compound, symmetry, system, method, result, measured
GdAgIn, P-62m, using the GdCuIn cell parameters, DFT (r2SCAN), net magnetic moment μ 2.45 μ_B/atom, -
Co2Ir3Al4, Pmmm, UUD spin structure, DFT (r2SCAN), calculated band gap 0.00 eV, -
NbRu4Al3, P4/mmm, -, DFT-PBEsol, "near-Fermi-level density of states (DOS, window half-width ≈ 0.2 eV) 0.549 states/eV per atom; modulus of rigidity (Hill average) 115.0 GPa; VRH Young's modulus 296.3 GPa; elastic stiffness constant C11 395.2 GPa; elastic stiffness constant C12 146.0 GPa; elastic stiffness constant C13 157.1 GPa", -
calcium carbide-II, -, -, hybrid DFT (HSE06), enthalpy of formation -0.06 eV/atom, "CaC2 (C11, I4/mmm): formation enthalpy = -59.8 kJ/mol (298 K)"
GeSi2, P-3m1, -2.4% biaxial strain in the (0001) plane, DFT-PBEsol, mean atomic volume 20.2 A^3/atom, -
niobium pentoxide, P-1, pressure: 16 GPa, rev-vdW-DF2, electron effective mass m* 1.26 m0, "Nb2O5 (α): electron mass = 4 m_e (oxygen-deficient, n-type, Seebeck effect)"
Ti2Co2Cu2PbAl, P-4m2, using the Ti2Co2Cu2GaAl cell parameters, DFT (r2SCAN), average nearest-neighbour interatomic distance 2.498 Å; mean bond length between the Pb site and its 8 nearest neighbours 2.631 Å, -
HgIn2PbI3Cl, P-1, "P1-ordered, unlike-pair fraction 47%", DFT-PBEsol, hole effective mass (harmonic mean over directions) 0.289 m0; total energy with respect to the Cm configuration with 42% unlike-atom pairs 13.37 meV/atom, -